Formula & Symmetry & Functional & Result \\
\hline
Nb$_{4}$GaB & P4/mcc, no. 124 & r2SCAN & Bader volume averaged over Nb sites 16.0 Å³; Bader volume averaged over Ga sites 16.8 Å³; Bader volume averaged over B sites 11.5 Å³ \\
LaAt$_{2}$Br & Cmcm, no. 63 & r²SCAN+rVV10 & La–Br nearest-neighbor distance 2.97 Å; La–At nearest-neighbor distance 3.39 Å \\